Calculated properties

When gaseous SiHFClI⁺ (doublet, cation of: chlorofluoroiodosilane) is calculated with ωB97X-D3(BJ), the Si-H internuclear distance is 1.459 Å, the Si-F internuclear distance is 1.562 Å, the Si-Cl internuclear distance is 1.986 Å, the Si-I internuclear distance is 2.554 Å, the chlorine–silicon–fluorine angle is 115 degrees and the chlorine–silicon–hydrogen angle is 118 degrees. When the transition state of the gas-phase protolysis SiH2I2 + N2H4 → SiHI2NHNH2 + H2 (singlet path) is calculated with ωB97X-D3(BJ), the d(Si–H) of the breaking bond is 1.82 Å, the Mayer bond order of the breaking Si–H bond is 0.50, the d(H–N) of the breaking bond is 1.27 Å, the Mayer bond order of the breaking H–N bond is 0.41, the r_Si–N (forming bond) is 1.85 Å and the Mayer bond order between the bond-forming Si and N atoms is 0.89.